Relaxed structures from a DFT study of Al on Ge's site next to Al on Ge's site in Ge (Fd-3m)

They can include metastable forms and reference structures, such as a clean host or a free molecule. Learned potentials proposed many of the starting structures, and made any amorphous part.

A periodic cell (Al2Ge214, charge -2), relaxed in HSE06:
216
Lattice="-16.9712 0.0001 0 -0.0001 16.9732 0 0 0 -16.9735" pbc="T T T"
Ge -16.262 0.688 -16.264
Ge -10.61 0.706 -16.269
Ge -4.939 0.727 -16.266
Ge -13.433 3.539 -16.276
Ge -7.776 3.536 -16.266
Ge -2.141 3.525 -16.266
Ge -16.27 6.357 -16.272
Ge -10.605 6.368 -16.266
Ge -4.95 6.362 -16.266
Ge -13.437 9.195 -16.266
Ge -7.781 9.192 -16.266
Ge -2.12 9.197 -16.269
Ge -16.265 12.039 -16.267
Ge -10.608 12.025 -16.266
Ge -4.952 12.02 -16.276
Ge -2.102 14.85 -16.265
Ge -13.452 14.853 -16.267
Ge -7.77 14.858 -16.272
Ge -12.024 2.122 -14.852
Ge -0.688 2.122 -14.863
Ge -14.851 4.947 -14.854
Ge -9.192 4.949 -14.853
Ge -12.023 7.779 -14.852
Ge -6.363 7.779 -14.853
Ge -0.707 7.778 -14.854
Ge -14.856 10.614 -14.858
Ge -9.192 10.61 -14.852
Ge -3.536 10.611 -14.852
Ge -12.027 13.443 -14.858
Ge -6.36 13.439 -14.853
Ge -3.536 16.247 -14.863
Ge -9.192 16.266 -14.854
Ge -6.367 2.112 -14.849
Ge -3.526 4.953 -14.85
Ge -0.736 13.426 -14.841
Ge -14.839 16.294 -14.841
Ge -2.12 0.705 -13.457
Ge -16.265 14.853 -13.454
Ge -13.419 0.701 -13.421
Ge -7.783 0.709 -13.433
Ge -16.273 3.539 -13.435
Ge -10.608 3.535 -13.439
Ge -4.949 3.535 -13.442
Ge -13.438 6.363 -13.44
Ge -7.777 6.364 -13.439
Ge -2.123 6.37 -13.433
Ge -16.264 9.194 -13.439
Ge -10.608 9.195 -13.438
Ge -4.949 9.194 -13.439
Ge -13.439 12.026 -13.44
Ge -7.776 12.025 -13.44
Ge -2.115 12.006 -13.421
Ge -10.608 14.851 -13.439
Ge -4.952 14.861 -13.435
Ge -14.85 2.122 -12.026
Ge -9.195 2.122 -12.021
Ge -3.53 2.116 -12.031
Ge -12.023 4.949 -12.024
Ge -6.362 4.948 -12.025
Ge -0.705 4.955 -12.018
Ge -14.85 7.779 -12.025
Ge -9.193 7.779 -12.024
Ge -3.536 7.782 -12.021
Ge -12.024 10.611 -12.025
Ge -6.363 10.609 -12.024
Ge -0.708 10.597 -12.012
Ge -14.856 13.443 -12.029
Ge -9.192 13.437 -12.025
Ge -3.536 13.437 -12.026
Ge -12.01 16.267 -12.012
Ge -6.369 16.264 -12.018
Ge -0.708 16.267 -12.033
Ge -16.266 0.706 -10.611
Ge -10.603 0.708 -10.605
Ge -4.948 0.708 -10.61
Ge -13.437 3.535 -10.609
Ge -7.777 3.536 -10.609
Ge -2.122 3.534 -10.61
Ge -16.264 6.367 -10.606
Ge -10.607 6.364 -10.609
Ge -4.95 6.363 -10.609
Ge -13.436 9.195 -10.61
Ge -7.778 9.194 -10.609
Ge -2.122 9.19 -10.605
Ge -16.264 12.025 -10.609
Ge -10.608 12.024 -10.609
Ge -4.949 12.024 -10.609
Ge -13.438 14.851 -10.609
Ge -7.781 14.851 -10.606
Ge -2.12 14.854 -10.611
Ge -12.019 2.122 -9.196
Ge -6.362 2.122 -9.193
Ge -0.708 2.119 -9.191
Ge -14.851 4.949 -9.194
Ge -9.192 4.95 -9.193
Ge -3.536 4.949 -9.194
Ge -12.022 7.779 -9.194
Ge -6.363 7.778 -9.193
Ge -0.707 7.783 -9.198
Ge -14.85 10.61 -9.194
Ge -9.193 10.609 -9.194
Ge -3.536 10.606 -9.197
Ge -12.023 13.437 -9.194
Ge -6.363 13.438 -9.194
Ge -0.707 13.439 -9.193
Ge -14.852 16.266 -9.193
Ge -9.196 16.266 -9.198
Ge -3.534 16.267 -9.191
Ge -13.431 0.709 -7.784
Ge -7.789 0.707 -7.791
Ge -2.121 0.707 -7.769
Ge -16.263 3.537 -7.777
Ge -10.607 3.536 -7.778
Ge -4.944 3.53 -7.774
Ge -13.437 6.364 -7.778
Ge -7.776 6.363 -7.777
Ge -2.121 6.376 -7.791
Ge -16.264 9.191 -7.782
Ge -10.607 9.194 -7.779
Ge -4.95 9.194 -7.778
Ge -13.438 12.025 -7.777
Ge -7.777 12.024 -7.778
Ge -2.123 12.018 -7.784
Ge -16.27 14.858 -7.771
Ge -10.605 14.851 -7.782
Ge -4.95 14.851 -7.777
Ge -14.848 2.112 -6.368
Ge -9.192 2.122 -6.363
Ge -12.023 4.948 -6.363
Ge -6.361 4.948 -6.362
Ge -0.714 4.967 -6.382
Ge -14.851 7.779 -6.364
Ge -9.192 7.779 -6.364
Ge -3.536 7.779 -6.363
Ge -12.023 10.61 -6.364
Ge -6.362 10.611 -6.363
Ge -0.706 10.604 -6.37
Ge -14.851 13.439 -6.361
Ge -9.192 13.438 -6.364
Ge -3.526 13.435 -6.368
Ge -12.017 16.265 -6.37
Ge -6.381 16.273 -6.382
Ge -3.535 2.121 -6.349
Ge -0.709 16.268 -6.345
Ge -4.961 0.679 -4.962
Ge -2.093 3.547 -4.962
Ge -16.264 6.362 -4.951
Ge -10.607 6.363 -4.951
Ge -13.437 9.195 -4.95
Ge -7.777 9.194 -4.951
Ge -16.273 12.02 -4.953
Ge -13.433 14.861 -4.953
Ge -7.776 14.851 -4.951
Ge -16.264 0.726 -4.939
Ge -10.608 0.708 -4.949
Ge -13.44 3.535 -4.949
Ge -7.772 3.53 -4.945
Ge -4.944 6.359 -4.945
Ge -2.122 9.195 -4.949
Ge -10.608 12.024 -4.95
Ge -4.949 12.027 -4.949
Ge -2.141 14.851 -4.94
Ge -12.03 2.116 -3.53
Ge -6.348 2.121 -3.535
Ge -0.727 2.123 -3.538
Ge -9.192 4.949 -3.537
Ge -3.535 4.934 -3.535
Ge -14.848 4.953 -3.527
Ge -12.019 7.782 -3.537
Ge -6.362 7.779 -3.537
Ge -0.708 7.777 -3.534
Ge -14.85 10.611 -3.537
Ge -9.195 10.606 -3.537
Ge -3.53 10.616 -3.53
Ge -12.024 13.437 -3.537
Ge -6.367 13.435 -3.527
Ge -0.688 13.448 -3.537
Ge -14.861 16.247 -3.537
Ge -9.19 16.267 -3.534
Ge -3.538 16.285 -3.538
Ge -13.456 0.706 -2.12
Ge -7.768 0.707 -2.121
Al -2.127 0.712 -2.127
Ge -16.264 3.525 -2.141
Ge -10.608 3.534 -2.122
Ge -4.961 3.547 -2.094
Ge -13.431 6.37 -2.123
Ge -7.79 6.376 -2.121
Ge -2.121 6.355 -2.121
Ge -16.266 9.197 -2.121
Ge -10.604 9.19 -2.122
Ge -4.948 9.195 -2.122
Ge -13.419 12.006 -2.115
Ge -7.783 12.018 -2.123
Ge -2.12 12.043 -2.12
Ge -16.262 14.85 -2.102
Ge -10.61 14.854 -2.121
Ge -4.939 14.851 -2.141
Ge -14.861 2.122 -0.688
Ge -9.19 2.119 -0.709
Ge -3.538 2.124 -0.727
Ge -0.709 4.931 -0.709
Ge -12.016 4.956 -0.706
Ge -6.381 4.967 -0.714
Ge -14.852 7.778 -0.707
Ge -9.196 7.783 -0.707
Ge -3.534 7.777 -0.708
Ge -12.01 10.597 -0.708
Ge -6.369 10.604 -0.706
Ge -0.708 10.618 -0.708
Ge -14.839 13.426 -0.736
Ge -9.192 13.439 -0.707
Ge -3.536 13.448 -0.688
Ge -12.032 16.267 -0.708
Ge -6.344 16.268 -0.709
Al -0.702 16.261 -0.703

A periodic cell (Al2Ge214), relaxed in HSE06:
216
Lattice="-16.9712 0.0001 0 -0.0001 16.9732 0 0 0 -16.9735" pbc="T T T"
Ge -16.238 0.677 -16.26
Ge -10.606 0.707 -16.265
Ge -13.437 3.531 -16.271
Ge -7.773 3.539 -16.263
Ge -16.277 6.352 -16.294
Ge -10.608 6.365 -16.267
Ge -4.98 6.391 -16.26
Ge -13.437 9.192 -16.268
Ge -7.791 9.206 -16.266
Ge -2.127 9.193 -16.271
Ge -16.264 12.021 -16.267
Ge -10.607 12.022 -16.264
Ge -4.95 12.024 -16.265
Ge -13.423 14.839 -16.267
Ge -7.778 14.852 -16.257
Ge -2.118 14.857 -16.263
Ge -4.936 0.721 -16.19
Al -2.023 3.634 -16.168
Ge -0.721 2.045 -14.866
Ge -12.022 2.12 -14.852
Ge -14.873 4.934 -14.869
Ge -3.612 4.937 -14.866
Ge -9.193 4.951 -14.852
Ge -12.03 7.772 -14.855
Ge -0.724 7.756 -14.869
Ge -14.857 10.6 -14.855
Ge -3.537 10.607 -14.852
Ge -0.707 13.437 -14.852
Ge -6.39 2.115 -14.822
Ge -6.384 7.799 -14.849
Ge -9.201 10.61 -14.849
Ge -12.019 13.428 -14.849
Ge -6.366 13.432 -14.846
Ge -14.83 16.246 -14.849
Ge -3.542 16.24 -14.822
Ge -9.198 16.264 -14.846
Ge -16.277 3.508 -13.451
Ge -2.149 6.352 -13.451
Ge -13.43 0.702 -13.435
Ge -7.798 0.704 -13.418
Ge -2.115 0.677 -13.412
Ge -10.608 3.535 -13.438
Ge -4.98 3.543 -13.412
Ge -13.451 6.355 -13.447
Ge -7.782 6.367 -13.435
Ge -16.274 9.179 -13.447
Ge -10.615 9.19 -13.438
Ge -4.955 9.199 -13.435
Ge -13.44 12.015 -13.438
Ge -7.784 12.02 -13.434
Ge -2.122 12.021 -13.438
Ge -16.262 14.848 -13.435
Ge -10.609 14.847 -13.434
Ge -4.953 14.832 -13.418
Ge -14.851 2.112 -12.024
Ge -9.205 2.122 -12.011
Ge -3.539 2.119 -12.029
Ge -12.03 4.947 -12.03
Ge -0.724 4.934 -12.046
Ge -6.384 4.954 -12.003
Ge -14.858 7.771 -12.031
Ge -9.199 7.779 -12.023
Ge -3.545 7.779 -12.024
Ge -12.025 10.605 -12.024
Ge -6.368 10.611 -12.018
Ge -0.711 10.6 -12.03
Ge -14.85 13.431 -12.023
Ge -9.193 13.437 -12.019
Ge -3.535 13.425 -12.011
Ge -0.704 16.246 -12.003
Ge -12.019 16.263 -12.018
Ge -6.366 16.264 -12.019
Ge -16.262 0.702 -10.603
Ge -10.609 0.705 -10.6
Ge -4.95 0.707 -10.608
Ge -13.437 3.534 -10.61
Ge -7.791 3.536 -10.596
Ge -2.127 3.531 -10.61
Ge -16.274 6.355 -10.624
Ge -10.615 6.364 -10.613
Ge -4.955 6.367 -10.603
Ge -13.44 9.189 -10.613
Ge -7.783 9.194 -10.608
Ge -2.123 9.192 -10.61
Ge -16.265 12.015 -10.613
Ge -10.608 12.021 -10.608
Ge -4.952 12.021 -10.6
Ge -13.435 14.847 -10.608
Ge -2.122 14.839 -10.596
Ge -7.778 14.852 -10.602
Ge -12.021 2.119 -9.194
Ge -6.364 2.123 -9.193
Ge -0.707 2.12 -9.195
Ge -14.857 4.947 -9.203
Ge -9.201 4.953 -9.192
Ge -3.537 4.95 -9.195
Ge -12.025 7.778 -9.198
Ge -6.368 7.784 -9.192
Ge -0.711 7.772 -9.203
Ge -14.851 10.605 -9.198
Ge -9.194 10.61 -9.193
Ge -3.538 10.609 -9.194
Ge -12.02 13.436 -9.193
Ge -6.363 13.441 -9.186
Ge -0.705 13.428 -9.192
Ge -14.845 16.263 -9.192
Ge -9.189 16.267 -9.186
Ge -3.535 16.266 -9.193
Ge -13.427 0.705 -7.781
Ge -7.771 0.711 -7.771
Ge -2.12 0.707 -7.778
Ge -16.264 3.535 -7.781
Ge -10.607 3.538 -7.78
Ge -4.95 3.537 -7.778
Ge -13.44 6.364 -7.787
Ge -7.784 6.369 -7.782
Ge -2.122 6.365 -7.781
Ge -16.265 9.19 -7.787
Ge -10.608 9.195 -7.781
Ge -4.952 9.203 -7.781
Ge -13.435 12.021 -7.781
Ge -7.777 12.026 -7.776
Ge -2.119 12.022 -7.78
Ge -16.26 14.847 -7.782
Ge -10.603 14.853 -7.776
Ge -4.946 14.859 -7.771
Ge -14.838 2.122 -6.377
Ge -9.191 2.124 -6.363
Ge -3.53 2.127 -6.364
Ge -12.019 4.953 -6.374
Ge -6.366 4.956 -6.37
Ge -0.707 4.95 -6.366
Ge -14.85 7.779 -6.372
Ge -9.193 7.784 -6.365
Ge -3.535 7.792 -6.377
Ge -12.02 10.61 -6.366
Ge -6.363 10.616 -6.361
Ge -0.705 10.61 -6.374
Ge -14.846 13.437 -6.365
Ge -9.188 13.442 -6.36
Ge -3.534 13.439 -6.363
Ge -12.014 16.267 -6.361
Ge -0.702 16.264 -6.37
Ge -6.354 16.276 -6.35
Ge -16.244 0.704 -4.971
Ge -13.423 3.536 -4.963
Ge -16.262 6.367 -4.955
Ge -10.609 6.369 -4.956
Ge -4.953 6.385 -4.971
Ge -13.435 9.194 -4.955
Ge -7.778 9.2 -4.95
Ge -2.122 9.206 -4.963
Ge -16.26 12.02 -4.956
Ge -13.429 14.852 -4.95
Ge -10.598 0.711 -4.944
Ge -4.933 0.724 -4.927
Ge -7.777 3.546 -4.95
Ge -2.118 3.539 -4.945
Ge -10.603 12.026 -4.95
Ge -4.946 12.031 -4.944
Ge -7.77 14.86 -4.942
Ge -2.112 14.852 -4.95
Ge -0.677 2.115 -3.562
Ge -14.83 4.953 -3.556
Ge -3.542 4.981 -3.562
Ge -0.704 7.799 -3.556
Ge -12.02 2.123 -3.536
Ge -6.351 2.149 -3.523
Ge -9.198 4.956 -3.538
Ge -12.019 7.784 -3.54
Ge -6.366 7.783 -3.538
Ge -14.845 10.611 -3.54
Ge -9.189 10.616 -3.535
Ge -3.535 10.61 -3.536
Ge -12.014 13.441 -3.535
Ge -0.702 13.432 -3.538
Ge -6.354 13.452 -3.526
Ge -14.846 16.264 -3.538
Ge -9.177 16.276 -3.526
Ge -3.508 16.279 -3.523
Ge -16.238 3.543 -2.152
Ge -2.115 6.391 -2.152
Ge -13.435 0.707 -2.122
Ge -7.755 0.724 -2.105
Ge -2.045 0.721 -2.108
Ge -10.606 3.537 -2.122
Ge -4.936 3.613 -2.107
Ge -13.43 6.367 -2.127
Ge -7.798 6.385 -2.125
Ge -16.262 9.199 -2.127
Ge -10.609 9.203 -2.124
Ge -4.95 9.194 -2.122
Ge -13.427 12.021 -2.124
Ge -7.771 12.031 -2.118
Ge -2.12 12.024 -2.122
Ge -16.244 14.832 -2.125
Ge -10.598 14.859 -2.118
Ge -4.933 14.874 -2.105
Al -3.634 2.023 -0.806
Ge -0.721 4.937 -0.784
Ge -14.855 2.119 -0.71
Ge -9.192 2.127 -0.702
Ge -12.022 4.95 -0.708
Ge -6.39 4.981 -0.714
Ge -14.851 7.779 -0.717
Ge -9.205 7.792 -0.707
Ge -3.539 7.774 -0.71
Ge -12.021 10.609 -0.71
Ge -6.364 10.61 -0.706
Ge -0.707 10.607 -0.708
Ge -14.838 13.425 -0.707
Ge -9.191 13.439 -0.705
Ge -3.531 13.438 -0.702
Ge -0.677 16.24 -0.714
Ge -12.02 16.266 -0.706
Ge -6.351 16.279 -0.679

A periodic cell (Al2Ge214, net moment 0.5 μB), relaxed in HSE06:
216
Lattice="-16.9712 0.0001 0 -0.0001 16.9732 0 0 0 -16.9735" pbc="T T T"
Ge -16.251 0.686 -16.254
Ge -10.605 0.708 -16.266
Ge -13.439 3.531 -16.27
Ge -7.767 3.537 -16.265
Ge -16.27 6.358 -16.293
Ge -10.607 6.363 -16.267
Ge -4.97 6.377 -16.255
Ge -13.434 9.195 -16.267
Ge -7.788 9.203 -16.266
Ge -2.126 9.189 -16.27
Ge -16.265 12.022 -16.267
Ge -10.609 12.021 -16.264
Ge -4.949 12.023 -16.266
Ge -13.426 14.841 -16.266
Ge -7.783 14.847 -16.261
Ge -2.119 14.862 -16.264
Ge -4.938 0.717 -16.224
Al -2.074 3.582 -16.218
Ge -12.023 2.121 -14.853
Ge -0.717 2.081 -14.863
Ge -14.872 4.938 -14.865
Ge -9.19 4.949 -14.854
Ge -3.577 4.942 -14.864
Ge -12.027 7.774 -14.855
Ge -6.379 7.795 -14.853
Ge -0.72 7.759 -14.864
Ge -14.855 10.603 -14.855
Ge -9.199 10.611 -14.851
Ge -3.536 10.607 -14.853
Ge -12.019 13.431 -14.851
Ge -0.709 13.44 -14.854
Ge -14.835 16.252 -14.853
Ge -6.376 2.111 -14.833
Ge -6.366 13.435 -14.849
Ge -9.195 16.265 -14.849
Ge -3.547 16.254 -14.832
Ge -13.433 0.703 -13.436
Ge -7.793 0.707 -13.424
Ge -2.108 0.686 -13.424
Ge -16.269 3.507 -13.442
Ge -10.607 3.535 -13.439
Ge -4.969 3.547 -13.425
Ge -13.448 6.355 -13.446
Ge -7.779 6.365 -13.437
Ge -2.149 6.359 -13.443
Ge -16.273 9.181 -13.446
Ge -10.612 9.189 -13.438
Ge -4.953 9.196 -13.436
Ge -13.439 12.017 -13.438
Ge -7.782 12.02 -13.435
Ge -2.122 12.022 -13.438
Ge -16.263 14.85 -13.436
Ge -10.609 14.848 -13.435
Ge -4.949 14.836 -13.423
Ge -14.845 2.117 -12.019
Ge -9.202 2.122 -12.014
Ge -3.537 2.12 -12.035
Ge -12.028 4.948 -12.029
Ge -0.72 4.938 -12.045
Ge -6.378 4.951 -12.009
Ge -14.857 7.772 -12.031
Ge -9.197 7.779 -12.024
Ge -3.541 7.784 -12.019
Ge -12.024 10.606 -12.025
Ge -6.367 10.611 -12.02
Ge -0.71 10.602 -12.029
Ge -14.851 13.434 -12.024
Ge -9.192 13.438 -12.021
Ge -3.536 13.428 -12.013
Ge -12.019 16.264 -12.02
Ge -6.365 16.266 -12.022
Ge -0.707 16.252 -12.008
Ge -16.262 0.703 -10.605
Ge -10.609 0.705 -10.602
Ge -4.948 0.709 -10.611
Ge -13.433 3.534 -10.606
Ge -7.788 3.535 -10.599
Ge -2.125 3.531 -10.612
Ge -16.273 6.355 -10.621
Ge -10.612 6.363 -10.612
Ge -4.953 6.366 -10.606
Ge -13.439 9.189 -10.612
Ge -7.781 9.193 -10.609
Ge -2.122 9.195 -10.606
Ge -16.265 12.017 -10.612
Ge -10.608 12.021 -10.608
Ge -4.952 12.02 -10.602
Ge -13.436 14.849 -10.609
Ge -2.121 14.841 -10.599
Ge -7.777 14.852 -10.605
Ge -12.019 2.12 -9.193
Ge -6.362 2.123 -9.194
Ge -0.708 2.121 -9.196
Ge -14.856 4.948 -9.201
Ge -3.536 4.95 -9.196
Ge -9.199 4.953 -9.193
Ge -12.024 7.778 -9.198
Ge -6.367 7.783 -9.192
Ge -0.71 7.774 -9.201
Ge -14.851 10.606 -9.197
Ge -9.193 10.61 -9.194
Ge -3.538 10.61 -9.193
Ge -12.02 13.438 -9.194
Ge -6.363 13.441 -9.189
Ge -0.705 13.431 -9.192
Ge -14.847 16.264 -9.192
Ge -9.189 16.268 -9.189
Ge -3.535 16.268 -9.194
Ge -13.429 0.705 -7.781
Ge -7.772 0.71 -7.773
Ge -2.121 0.708 -7.778
Ge -16.266 3.535 -7.78
Ge -10.609 3.538 -7.781
Ge -4.949 3.536 -7.778
Ge -13.439 6.363 -7.785
Ge -7.782 6.367 -7.782
Ge -2.122 6.363 -7.78
Ge -16.265 9.189 -7.785
Ge -10.608 9.193 -7.78
Ge -4.952 9.2 -7.782
Ge -13.435 12.021 -7.78
Ge -7.777 12.025 -7.776
Ge -2.119 12.02 -7.781
Ge -16.262 14.848 -7.781
Ge -10.604 14.853 -7.776
Ge -4.947 14.857 -7.773
Ge -14.84 2.122 -6.375
Ge -9.195 2.123 -6.368
Ge -3.532 2.126 -6.361
Ge -0.709 4.949 -6.363
Ge -12.02 4.953 -6.372
Ge -6.366 4.955 -6.368
Ge -14.851 7.779 -6.369
Ge -9.192 7.782 -6.365
Ge -3.536 7.79 -6.375
Ge -12.021 10.61 -6.366
Ge -6.364 10.614 -6.362
Ge -0.706 10.61 -6.372
Ge -14.848 13.438 -6.365
Ge -9.189 13.442 -6.362
Ge -3.535 13.435 -6.368
Ge -12.016 16.268 -6.362
Ge -6.355 16.275 -6.353
Ge -0.704 16.265 -6.368
Ge -16.25 0.707 -4.965
Ge -13.426 3.535 -4.96
Ge -7.783 3.541 -4.955
Ge -16.263 6.365 -4.952
Ge -10.609 6.367 -4.954
Ge -4.95 6.379 -4.966
Ge -13.436 9.193 -4.953
Ge -2.122 9.202 -4.96
Ge -16.262 12.02 -4.954
Ge -2.116 14.846 -4.955
Ge -10.6 0.71 -4.945
Ge -4.938 0.719 -4.929
Ge -2.12 3.537 -4.939
Ge -7.778 9.197 -4.95
Ge -10.604 12.025 -4.949
Ge -4.947 12.028 -4.945
Ge -13.432 14.852 -4.949
Ge -7.771 14.858 -4.943
Ge -14.836 4.951 -3.55
Ge -0.708 7.795 -3.551
Ge -12.021 2.123 -3.535
Ge -6.359 2.15 -3.532
Ge -0.688 2.11 -3.549
Ge -9.195 4.955 -3.538
Ge -3.549 4.971 -3.55
Ge -12.019 7.783 -3.539
Ge -6.365 7.781 -3.538
Ge -14.846 10.611 -3.539
Ge -9.189 10.614 -3.536
Ge -3.535 10.609 -3.535
Ge -12.016 13.441 -3.536
Ge -6.356 13.449 -3.528
Ge -0.704 13.435 -3.538
Ge -14.849 16.266 -3.537
Ge -9.181 16.275 -3.528
Ge -3.508 16.272 -3.531
Ge -13.438 0.708 -2.12
Ge -7.757 0.719 -2.109
Ge -2.08 0.716 -2.11
Ge -16.252 3.546 -2.141
Ge -10.605 3.536 -2.121
Ge -4.94 3.576 -2.111
Ge -13.433 6.366 -2.125
Ge -7.793 6.379 -2.121
Ge -2.11 6.377 -2.142
Ge -16.263 9.196 -2.125
Ge -10.609 9.2 -2.123
Ge -4.948 9.191 -2.12
Ge -13.429 12.02 -2.123
Ge -7.773 12.028 -2.119
Ge -2.121 12.024 -2.121
Ge -16.25 14.836 -2.121
Ge -10.601 14.857 -2.119
Ge -4.938 14.872 -2.11
Al -3.583 2.076 -0.756
Ge -14.861 2.12 -0.709
Ge -9.189 2.126 -0.704
Ge -0.719 4.941 -0.75
Ge -12.023 4.95 -0.708
Ge -6.377 4.971 -0.721
Ge -14.846 7.784 -0.713
Ge -9.202 7.79 -0.708
Ge -3.538 7.769 -0.709
Ge -12.02 10.61 -0.71
Ge -6.363 10.609 -0.707
Ge -0.708 10.607 -0.708
Ge -14.84 13.428 -0.708
Ge -9.195 13.436 -0.707
Ge -3.531 13.442 -0.703
Ge -12.021 16.268 -0.707
Ge -6.358 16.273 -0.681
Ge -0.687 16.254 -0.72
